Relaxed structures from a DFT study of the reaction Si-O + H2S → Si-SH + H-O of one molecule with one Si-O bond in borophosphosilicate glass with three B and two P to 14 Si (modelled as Si28B6P4O75)

They can include metastable forms, forms that only their symmetry keeps from distorting, and reference structures, such as a clean host or a free molecule. Many lattices were held, and may come from another functional. Learned potentials proposed many of the starting structures, and made any amorphous part.

A cell of the film with the gas or its products, at a minimum along the reaction's path (6 B, 2 H, 75 O, 4 P, 1 S and 28 Si atoms), relaxed in r2SCAN+rVV10:
116
Lattice="11.586 -0.1033 0.2494 -0.1051 11.793 0.2544 0.2481 0.2535 11.7058" pbc="T T T"
O 0.002 9.642 0.283
O 8.468 1.176 0.446
Si 7.394 2.404 0.415
O 0.281 6.633 0.562
Si 1.862 6.922 0.692
O 2.127 8.547 0.814
O 1.864 11.018 0.933
O 5.977 1.814 0.973
O 9.662 7.951 1.093
O 7.871 3.633 1.328
Si 5.439 10.418 1.274
O 7.037 10.716 1.319
B 5.955 7.756 1.381
Si 10.552 6.74 1.731
O 5.198 8.872 1.659
O 9.694 5.42 1.91
O 11.57 0.69 1.958
O 2.565 6.22 1.967
Si 1.26 11.797 2.24
O 2.469 1.089 2.361
Si 5.521 1.151 2.374
Si 9.002 4.053 2.401
O 6.167 6.893 2.412
O 4.807 11.448 2.359
O 10.052 2.825 2.456
Si 10.463 1.347 2.938
O 9.229 0.279 3.021
O 4.432 2.065 3.134
O 11.255 7.251 3.139
O 6.772 1.132 3.38
B 3.131 1.718 3.352
O 1.002 10.718 3.411
Si 2.767 6.059 3.564
O 8.268 4.274 3.82
H 9.495 9.115 3.839
S 8.631 8.091 3.933
Si 5.704 7.088 3.972
Si 7.985 0.348 4.066
O 2.534 4.555 4.061
O 4.17 6.604 4.07
P 0.066 6.616 4.212
O 1.606 6.954 4.302
O 10.982 1.5 4.49
O 2.555 2.049 4.54
O 11.274 5.107 4.5
O 5.708 8.593 4.553
B 1.353 10.556 4.718
O 7.441 10.67 4.776
O 6.655 6.144 4.861
Si 2.81 3.489 5.24
Si 7.584 4.857 5.152
O 2.563 10.985 5.166
O 8.498 1.226 5.333
H 8.726 8.032 5.27
Si 6.292 9.778 5.475
O 0.439 9.956 5.535
O 11.111 7.369 5.635
O 4.325 3.764 5.731
Si 10.001 1.618 5.779
O 6.697 3.697 5.836
O 5.094 10.822 5.76
B 5.485 3.209 6.209
O 8.746 5.303 6.21
Si 0.144 8.617 6.365
Si 3.615 10.831 6.393
O 10.063 3.039 6.508
O 1.788 3.52 6.501
O 10.478 0.495 6.865
O 6.869 9.135 6.851
O 5.448 2.146 7.061
O 1.458 8.08 7.095
O 3.61 0.27 7.156
O 3.402 9.452 7.175
Si 9.531 4.357 7.266
B 2.64 8.455 7.67
O 10.546 8.757 7.657
O 0.888 1.319 7.83
Si 1.686 2.749 7.923
O 10.851 5.077 7.942
Si 4.346 1.431 8.005
P 11.018 0.682 8.327
O 8.497 3.994 8.435
Si 7.149 9.422 8.414
O 3.155 2.423 8.478
O 8.589 10.151 8.611
O 3.116 7.741 8.715
O 5.936 4.482 8.916
Si 10.104 9.685 8.883
O 0.835 3.662 8.951
O 3.65 5.201 9.012
O 1.111 6.078 9.032
O 5.963 10.358 8.983
O 11.111 10.977 9
O 10.203 1.473 9.235
O 5.11 0.911 9.317
P 11.58 4.878 9.333
B 4.976 5.357 9.332
O 7.225 8.051 9.254
Si 2.647 6.405 9.472
Si 7.446 4.344 9.58
O 5.298 6.459 10.093
Si 5.848 11.473 10.152
O 7.766 5.751 10.344
O 10.278 8.847 10.256
O 2.189 10.146 10.347
Si 6.784 7.034 10.421
O 10.713 4.908 10.496
O 7.372 3.14 10.625
O 7.367 11.855 10.578
O 2.754 6.588 11.063
O 5.113 10.921 11.488
P 1.78 10.039 11.737
O 6.732 7.791 11.843
Si 10.34 9.388 11.777
O 9.517 10.76 11.829
Si 8.239 11.722 11.938

A cell of the film with the gas or its products, at a minimum along the reaction's path (6 B, 2 H, 75 O, 4 P, 1 S and 28 Si atoms), relaxed in r2SCAN+rVV10:
116
Lattice="11.586 -0.1033 0.2494 -0.1051 11.793 0.2544 0.2481 0.2535 11.7058" pbc="T T T"
O 8.511 1.074 0.426
Si 7.433 2.3 0.413
O -0.064 9.528 0.425
O 0.39 6.532 0.674
Si 1.957 6.909 0.74
O 2.131 8.547 0.873
O 1.751 11.016 0.914
O 6.019 1.699 0.959
O 9.654 7.728 0.952
Si 5.395 10.392 1.341
O 7.866 3.505 1.376
B 5.988 7.759 1.393
O 6.992 10.701 1.387
Si 10.566 6.606 1.692
O 5.201 8.839 1.746
O 9.725 5.277 1.847
O 11.274 0.377 2.047
O 2.749 6.253 1.987
Si 1.085 11.705 2.244
O 2.136 1.141 2.324
Si 5.386 1.192 2.354
O 10.094 2.73 2.439
Si 9.033 3.946 2.399
O 6.264 6.855 2.373
O 4.742 11.445 2.396
O 4.181 2.155 2.797
Si 10.279 1.234 2.993
O 8.87 0.418 3.119
H 8.343 9.858 3.124
B 2.916 1.819 3.187
O 11.055 7.129 3.178
H 10.231 9.503 3.384
O 1.028 10.571 3.384
O 6.456 1.307 3.565
Si 2.883 6.213 3.603
O 8.362 4.202 3.845
Si 5.851 7.089 3.938
S 9.076 9.027 3.874
O 4.246 6.898 4.103
Si 7.704 0.546 4.245
O 2.761 4.741 4.197
P 0.083 6.535 4.182
O 1.588 7.049 4.182
O 2.462 2.194 4.408
O 6.233 8.566 4.441
O 10.833 1.383 4.529
O 11.477 4.989 4.476
B 1.331 10.466 4.708
O 6.685 6.038 4.809
O 7.06 10.955 5.081
Si 2.913 3.516 5.225
Si 7.671 4.82 5.161
O 2.478 11.014 5.189
O 8.364 1.39 5.46
O 0.442 9.81 5.499
O 11.075 7.227 5.624
Si 6.27 9.666 5.611
O 4.455 3.537 5.684
Si 9.917 1.631 5.847
O 6.808 3.691 5.912
O 4.764 10.08 5.955
O 8.832 5.307 6.201
B 5.621 3.162 6.291
Si 0.103 8.492 6.338
O 1.928 3.549 6.514
Si 3.428 10.779 6.488
O 10.116 3.046 6.567
O 3.844 0.402 6.905
O 10.369 0.496 6.926
O 6.986 9.05 6.922
O 1.414 7.918 7.075
O 5.624 2.236 7.289
Si 9.585 4.384 7.301
O 10.528 8.699 7.637
O 2.742 9.82 7.567
O 0.904 1.324 7.701
B 2.403 8.533 7.804
Si 1.743 2.727 7.894
Si 4.429 1.421 8.012
O 10.913 5.088 7.977
P 11.064 0.659 8.323
O 3.184 2.34 8.492
O 8.543 4.067 8.478
Si 7.263 9.352 8.479
O 3.062 7.81 8.741
O 8.657 10.165 8.671
O 0.896 3.633 8.932
Si 10.178 9.666 8.862
O 11.206 10.944 8.925
O 5.983 4.498 8.991
O 3.715 5.261 9.006
O 1.158 6.05 9.115
O 6.004 10.182 9.067
O 5.06 0.727 9.308
O 10.338 1.417 9.33
B 5.039 5.413 9.338
O 7.452 7.98 9.304
P 11.64 4.841 9.363
Si 2.693 6.437 9.496
Si 7.489 4.331 9.647
O 5.368 6.551 10.037
O 10.407 8.827 10.223
Si 5.823 11.336 10.191
O 2.027 10.055 10.377
O 10.768 4.831 10.523
O 7.771 5.695 10.503
Si 6.863 7.032 10.463
O 7.437 3.07 10.627
O 7.326 11.77 10.619
O 2.84 6.619 11.086
O 5.076 10.836 11.542
O 6.737 7.871 11.835
Si 10.325 9.262 11.77
P 1.695 9.985 11.787
O 9.433 10.588 11.857
Si 8.213 11.623 11.966

A cell of the film with the gas or its products, at a minimum along the reaction's path (6 B, 2 H, 75 O, 4 P, 1 S and 28 Si atoms), relaxed in r2SCAN+rVV10:
116
Lattice="11.586 -0.1033 0.2494 -0.1051 11.793 0.2544 0.2481 0.2535 11.7058" pbc="T T T"
Si 7.608 2.293 0.23
O 8.596 1.01 0.281
O -0.055 9.484 0.438
O 6.101 1.837 0.653
O 2.195 8.568 0.678
Si 1.926 6.938 0.756
O 1.743 11.044 0.765
O 0.366 6.675 1.018
O 9.589 7.777 1.002
O 8.081 3.436 1.245
Si 5.345 10.525 1.256
O 6.952 10.748 1.276
B 5.707 7.872 1.512
O 2.261 1.411 1.827
O 5.056 9.04 1.839
Si 1.419 0.046 1.877
O 9.73 5.328 1.902
Si 10.47 6.723 1.865
O 2.83 6.316 1.952
Si 5.422 1.442 2.057
O 11.449 0.363 2.241
O 4.703 11.721 2.153
Si 9.112 3.932 2.374
O 4.244 2.464 2.468
O 10.261 2.793 2.51
O 5.911 6.917 2.454
B 2.994 2.012 2.793
O 8.955 0.502 2.911
Si 10.38 1.271 3.042
O 6.532 1.588 3.235
O 1.763 10.883 3.324
O 10.673 7.322 3.399
Si 2.725 6.162 3.569
Si 7.632 0.574 3.837
O 8.293 4.171 3.753
O 1.429 7.091 3.967
Si 5.605 7.058 4.039
O 2.53 2.128 4.073
O 2.467 4.677 4.1
O 6.79 10.943 4.055
H 9.002 9.687 4.202
O 4.045 6.714 4.293
P 11.507 6.625 4.543
O 10.685 1.369 4.645
O 5.822 8.546 4.56
B 1.999 10.435 4.579
O 11.235 5.201 4.68
O 6.629 6.069 4.768
Si 2.856 3.409 5.024
Si 7.616 4.832 5.056
O 3.277 10.457 5.056
Si 6.648 9.775 5.169
O 8.141 1.079 5.304
O 0.927 9.957 5.287
O 4.42 3.551 5.407
S 8.698 9.291 5.453
Si 9.607 1.524 5.85
O 6.753 3.707 5.82
O 11.248 7.516 5.786
B 5.532 3.204 6.134
O 8.76 5.39 6.083
O 1.942 3.264 6.349
Si 0.544 8.77 6.304
O 5.679 10.462 6.281
O 9.607 2.989 6.5
Si 4.079 10.648 6.453
O 3.887 0.353 6.712
O 1.866 8.091 6.908
O 10.083 0.507 7.038
H 7.41 7.473 6.986
O 5.475 2.354 7.19
Si 9.45 4.43 7.208
O 6.865 8.216 7.289
O 3.562 9.629 7.577
O 0.713 1.287 7.659
O 11.178 9.208 7.704
Si 1.711 2.584 7.795
O 10.922 4.913 7.768
B 2.825 8.525 7.8
Si 4.42 1.347 7.873
P 10.825 0.864 8.379
O 3.107 2.114 8.44
O 8.446 4.533 8.449
O 8.729 9.819 8.465
Si 7.34 9.003 8.641
O 0.99 3.63 8.796
O 1.133 6.047 8.843
O 3.077 7.796 8.905
Si 10.283 9.755 8.897
O 5.182 0.572 9.046
O 5.924 4.467 9.125
O 3.673 5.235 9.052
O 6.111 9.942 9.083
O 10.215 1.904 9.19
P 11.653 4.788 9.166
O 10.809 11.254 9.303
B 4.989 5.412 9.402
Si 2.596 6.385 9.483
Si 7.466 4.404 9.695
O 7.67 7.901 9.762
O 5.326 6.584 10.047
Si 5.895 11.217 10.057
O 10.492 8.821 10.205
O 1.868 10.101 10.236
O 10.804 4.833 10.342
O 7.723 3.015 10.418
O 7.399 11.682 10.471
Si 6.763 6.976 10.71
O 7.579 5.586 10.824
O 2.55 6.466 11.089
O 5.09 10.845 11.418
P 1.663 10.002 11.671
Si 10.336 9.239 11.755
O 9.429 10.542 11.824
Si 8.22 11.581 11.867
O 6.445 7.905 11.975

A cell of the film after the reaction (6 B, 2 H, 75 O, 4 P, 1 S and 28 Si atoms), relaxed in r2SCAN+rVV10:
116
Lattice="11.586 -0.1033 0.2494 -0.1051 11.793 0.2544 0.2481 0.2535 11.7058" pbc="T T T"
Si 7.431 2.431 0.245
O 8.511 1.219 0.349
O 5.788 7.049 0.332
O 0.04 9.602 0.477
O 5.969 1.877 0.726
Si 1.898 6.944 0.724
O 2.243 8.558 0.662
O 1.937 11.03 0.916
O 0.321 6.755 0.97
O 9.595 7.983 1.085
O 7.899 3.651 1.171
Si 5.504 10.465 1.249
O 7.103 10.736 1.237
B 5.69 7.666 1.526
O 5.223 8.948 1.707
O 0.103 0.814 1.763
O 9.666 5.425 1.828
Si 10.429 6.812 1.844
Si 1.552 0.128 1.943
O 2.783 6.287 1.915
O 2.606 1.332 2.044
Si 5.575 1.306 2.18
Si 8.967 4.057 2.308
O 4.884 11.579 2.266
O 10.049 2.85 2.443
O 6.036 6.918 2.604
O 9.282 0.29 2.809
Si 10.503 1.365 2.892
O 4.526 2.243 2.977
O 6.905 1.42 3.088
B 3.215 1.904 3.109
O 10.645 7.338 3.396
Si 2.685 6.161 3.533
O 1.51 10.966 3.479
Si 7.943 0.371 3.715
O 8.157 4.342 3.674
O 1.393 7.092 3.93
O 7.098 10.743 3.966
O 2.435 4.673 4.066
Si 5.571 7.065 4.141
O 2.582 2.131 4.296
O 3.992 6.735 4.252
O 10.891 1.45 4.481
P 11.478 6.608 4.509
H 9.14 9.439 4.534
O 11.216 5.181 4.621
O 5.683 8.572 4.669
B 1.843 10.549 4.728
O 6.498 6.066 4.97
Si 2.81 3.515 5.126
Si 7.534 4.836 5.073
O 8.403 0.911 5.179
Si 6.683 9.735 5.159
O 3.129 10.657 5.18
O 0.817 10.007 5.462
O 4.342 3.76 5.587
S 8.568 8.907 5.63
Si 9.828 1.471 5.709
O 6.718 3.601 5.733
O 11.216 7.478 5.765
B 5.481 3.161 6.078
O 8.745 5.288 6.059
O 5.697 10.646 6.097
Si 0.483 8.702 6.339
O 9.741 2.916 6.379
O 1.821 3.44 6.404
Si 4.123 10.581 6.471
O 1.873 8.04 6.791
O 10.336 0.437 6.868
O 5.406 2.092 6.917
Si 9.443 4.303 7.137
O 3.917 9.171 7.259
O 3.743 11.808 7.436
H 5.71 8.339 7.493
O 6.685 8.319 7.539
B 2.884 8.372 7.65
O 0.814 1.306 7.695
Si 1.703 2.676 7.824
O 10.852 4.86 7.785
O 11.125 8.96 7.812
Si 4.416 1.33 7.934
P 10.917 0.796 8.284
O 8.38 4.187 8.32
O 3.151 2.248 8.358
O 8.719 9.82 8.538
Si 7.228 9.241 8.77
O 0.935 3.635 8.878
O 5.805 4.471 8.881
O 3.545 5.263 8.918
O 0.998 6.061 8.878
O 2.925 7.829 8.882
Si 10.277 9.7 8.935
O 6.095 10.375 8.97
O 10.18 1.779 9.064
B 4.89 5.444 9.147
P 11.552 4.769 9.196
O 10.926 11.181 9.184
O 5.236 0.951 9.264
Si 7.339 4.388 9.496
Si 2.489 6.394 9.453
O 5.269 6.66 9.671
O 7.335 8.354 10.118
Si 5.953 11.505 10.118
O 10.476 8.881 10.313
O 1.995 10.255 10.308
O 7.435 3.113 10.439
O 10.677 4.796 10.354
O 7.563 5.739 10.382
O 7.494 11.849 10.498
Si 6.582 7.006 10.571
O 2.522 6.457 11.059
O 5.201 10.944 11.443
P 1.772 10.071 11.731
Si 10.399 9.418 11.829
O 9.621 10.814 11.824
Si 8.321 11.746 11.887
